Computed values

## V₂MgO₂F₈ [C2/m]
SCAN+rVV10 results
formation energy from the elements: -3.14 eV atom⁻¹

## Al₂Sc₃N₅ [R-3m]
optB88-vdW results
remark: doubtful: it includes the strain energy of another functional's geometry
formation energy from the elements: -1.84 eV atom⁻¹

## TiZr₃P₂S₄ [Pm]
MACE-MPA-0 (machine-learned potential) results
remark: doubtful: it includes the strain energy of another functional's geometry
formation energy from the elements: -1.40 eV atom⁻¹

## AlKSi [P-6m2]
GAM results
formation energy from the elements: 0.42 eV atom⁻¹

## Mo₂Ge [P4/nmm]
DFT (PBEsol) results
formation energy from the elements: -0.01 eV atom⁻¹

## ZnHg₂Sn₂S₅ [R3m]
DFT (r2SCAN) results
formation energy from the elements: -0.32 eV atom⁻¹

## Zn₂BeTe₃ [P3m1]
rev-vdW-DF2 results
formation energy from the elements: -0.38 eV atom⁻¹

## ScYCa₄Te₆ [C2/m]
DFT (r2SCAN) results
formation energy from the elements: -1.72 eV atom⁻¹

## Zn₄MoTi [F-43m]
hybrid DFT (HSE06) results
remark: doubtful: it includes the strain energy of another functional's geometry
formation energy from the elements: -0.06 eV atom⁻¹

## Sn₄NiCu [R-3m]
DFT-LDA results
formation energy from the elements: -0.01 eV atom⁻¹

## Al₂Si₂TeS [P2/m]
DFT-LDA results
formation energy from the elements: -0.42 eV atom⁻¹

## CuTi₂ZrN [P4/mmm]
PET-OMAD-S (machine-learned potential) results
formation energy from the elements: -0.84 eV atom⁻¹

## Ga₂CuAuTe₄ [I-42m]
r2SCAN+SOC results
formation energy from the elements: -0.28 eV atom⁻¹

## Cd₄AsP₇ [P2]
AM05 results
formation energy from the elements: -0.11 eV atom⁻¹

## Mo₂H [C2/m]
DFT (r2SCAN) results
formation energy from the elements: 0.13 eV atom⁻¹

## HgBe₂MgTe₄ [P-42m]
DFT (r2SCAN) results
formation energy from the elements: -0.49 eV atom⁻¹

## HgCd₃S₃Te [Cm]
r2SCAN+D3(BJ)-ATM results
formation energy from the elements: -0.62 eV atom⁻¹

## RbSnTe2F [P21/m]
WC results
remark: doubtful: it includes the strain energy of another functional's geometry
formation energy from the elements: -1.14 eV atom⁻¹

## LaZn₂As₂ [P-3m1]
hybrid DFT (HSE06) results
formation energy from the elements: -0.81 eV atom⁻¹

## AlGa₃Sr [I4mm]
r2SCAN+rVV10+SOC results
formation energy from the elements: -0.44 eV atom⁻¹

## CuRh [Pm-3m]
optB88-vdW results
formation energy from the elements: 0.17 eV atom⁻¹

## InSrBa₂ [P4/mmm]
rev-vdW-DF2 results
formation energy from the elements: -0.24 eV atom⁻¹

## Ti₂TaHfN₄ [Pmm2]
OFR2 results
formation energy from the elements: -1.74 eV atom⁻¹

## Na₂RbCs₃As₂ [P3m1]
DFT-LDA results
remark: doubtful: it includes the strain energy of another functional's geometry
formation energy from the elements: -0.39 eV atom⁻¹

## Mg₂TeF₂ [I4/mmm]
DFT (PBEsol) results
formation energy from the elements: -2.27 eV atom⁻¹

## Lu₂S₃ [P2₁/m]
r2SCAN+D3(BJ) results
remark: doubtful: it includes the strain energy of another functional's geometry
formation energy from the elements: -2.34 eV atom⁻¹

## SnCaBaSb₂ [Cmc2₁]
DFT (r2SCAN) results
formation energy from the elements: -0.90 eV atom⁻¹

## BiZnBaBr [R-3m]
r2SCAN+SOC results
formation energy from the elements: -1.22 eV atom⁻¹

## HfCa₂S₄ [I4/mmm]
DFT (r2SCAN) results
formation energy from the elements: -1.95 eV atom⁻¹

## ZnCu₂Br₄ [P-42m]
PET-OMat-S (machine-learned potential) results
formation energy from the elements: -0.65 eV atom⁻¹

## Cu₂RhMo [P4/mmm]
DFT-LDA results
formation energy from the elements: 0.28 eV atom⁻¹

## GaAu₃Ba₂ [Pmm2]
DFT (PBEsol) results
formation energy from the elements: -0.66 eV atom⁻¹